| crystal | space group | case | theory | remark | result |
|---|---|---|---|---|---|
| Fe2Co | - | (010)-oriented film, ≈8-Å-thick layer, film plane {110} in the underlying cubic frame | DFT-PBE | - | mean density of states in a window of roughly ±0.2 eV centred on E_F 0.910 states/eV per atom; near-E_F spin polarization -52.25 %; maximum spin magnetic moment on a single atom 2.693 μ_B |
| fluorite-type CoSi2 | - | (111) slab, 9.2-Å-thick slab | DFT-PBEsol | - | mean density of states in a window of roughly ±0.2 eV centred on E_F 0.648 states/eV per atom |
| NaIn2 | P6/mmm | - | PBE+D3 | - | mean density of states in a window of roughly ±0.2 eV centred on E_F 0.468 states/eV per atom; mean Fermi velocity ⟨v_F⟩ 8.755 10⁵ m/s |
| IrO2 | P42/mnm | (100) slab, 6.8-Å-thick slab | DFT-PBE | - | mean density of states in a window of roughly ±0.2 eV centred on E_F 0.832 states/eV per atom |
| NiAs-type NiSb | - | (10-10) slab, 13.6-Å-thick slab | DFT (r2SCAN) | - | mean density of states in a window of roughly ±0.2 eV centred on E_F 0.549 states/eV per atom |
| TiTaCo2Si2 | Pmn21 | (100) slab, 5.5-Å-thick slab | DFT-PBEsol | - | mean density of states in a window of roughly ±0.2 eV centred on E_F 0.903 states/eV per atom |
| RuNiAl2 | P4/mmm | - | DFT-PBE | - | mean density of states in a window of roughly ±0.2 eV centred on E_F 0.348 states/eV per atom; mean Fermi velocity ⟨v_F⟩ 5.311 10⁵ m/s |
| TiNbGe4 | F222 | - | DFT-PBE | - | mean density of states in a window of roughly ±0.2 eV centred on E_F 0.363 states/eV per atom |
| GeBiTe2 | P2/m | (110) slab, 12.3-Å-thick slab | DFT-PBEsol | doubtful | mean density of states in a window of roughly ±0.2 eV centred on E_F 0.240 states/eV per atom |
| Ru2CuAl | Pmn21 | (100) slab, 6.5-Å-thick slab | PW91 | - | mean density of states in a window of roughly ±0.2 eV centred on E_F 0.846 states/eV per atom |
| Ca3Cu2O4Cl2 | I4/mmm | (101) slab, 11.5-Å-thick slab | DFT-PBE | doubtful | mean density of states in a window of roughly ±0.2 eV centred on E_F 0.201 states/eV per atom |
| SiC | P63/mmc | (10-10) slab, 12.4-Å-thick slab | DFT-PBE | - | mean density of states in a window of roughly ±0.2 eV centred on E_F 0.346 states/eV per atom |
| Ta3CN2 | Cm | (010) slab, 5.9-Å-thick slab | DFT (r2SCAN) | - | mean density of states in a window of roughly ±0.2 eV centred on E_F 0.533 states/eV per atom |
| ZrGa2-type TiAl2 | - | (010) slab, 12.2-Å-thick slab | LDA (VWN) | - | mean density of states in a window of roughly ±0.2 eV centred on E_F 0.489 states/eV per atom |
| Sn2CGe | P63mc | (10-10) slab, 10.1-Å-thick slab | DFT-PBEsol | - | mean density of states in a window of roughly ±0.2 eV centred on E_F 0.505 states/eV per atom |
| NbRh | P4/mmm | - | r2SCAN+rVV10 | - | mean density of states in a window of roughly ±0.2 eV centred on E_F 0.786 states/eV per atom; mean Fermi velocity ⟨v_F⟩ 6.303 10⁵ m/s |
| WC-type TaN | - | - | rev-vdW-DF2 | - | mean density of states in a window of roughly ±0.2 eV centred on E_F 0.031 states/eV per atom |
| VO2(R) | - | (100) slab, 11.5-Å-thick slab | DFT (LDA) | - | mean density of states in a window of roughly ±0.2 eV centred on E_F 0.532 states/eV per atom; near-E_F spin polarization 71.49 %; maximum spin magnetic moment on a single atom 1.218 μ_B |
| ScTaGe4 | F222 | (110) surface, 4.4 Å film | DFT-PBEsol | - | mean density of states in a window of roughly ±0.2 eV centred on E_F 0.618 states/eV per atom |
| TiVO4 | I-4m2 | (100) slab, 5.6-Å-thick slab | DFT-PBE | - | mean density of states in a window of roughly ±0.2 eV centred on E_F 0.278 states/eV per atom; near-E_F spin polarization 79.49 %; maximum spin magnetic moment on a single atom 0.799 μ_B |
| LaFe2Si2 | I4/mmm | - | DFT-PBE | - | mean density of states in a window of roughly ±0.2 eV centred on E_F 0.730 states/eV per atom |
| PdIr | R-3m | (10-11) surface, 9.4 Å film | DFT-PBEsol | - | mean density of states in a window of roughly ±0.2 eV centred on E_F 1.328 states/eV per atom |
| HfZr3N4 | P-6m2 | (11-20) slab, 4.7-Å-thick slab | DFT-PBEsol | - | mean density of states in a window of roughly ±0.2 eV centred on E_F 0.661 states/eV per atom |
| Ru3Ni | Cmc21 | (110) slab, 4.5-Å-thick slab | DFT-PBE | - | mean density of states in a window of roughly ±0.2 eV centred on E_F 1.636 states/eV per atom |